Simulation summary

Task: estimate the PBEsol result for EuPdCdZn in F-43m.
Answer: magnetic moment 1.73 μB/atom